Calculated properties

We ran HISS on ClCs5F4 (C2/m) and found that its average electron effective mass is 0.43 m_e.